Task: estimate the r2SCAN+rVV10 result for an O atom (in C3H8O3V; bonded to C and V) of the adsorbed product of the step O-VO(OiPr)2* + H2O → O-VO(OH)(OiPr)* + iPrOH (earlier: VO(OiPr)3 binds at O-H and loses OiPr as iPrOH) on α-cristobalite SiO2(101) with 4.9 single silanols per nm² (coverage 0.61 per nm²) (remark: the product may have lower forms).
Answer: bond length O-C 1.45 Å, bond length O-V 1.73 Å and height above the adsorbate-free surface's top heavy atom 2.3 Å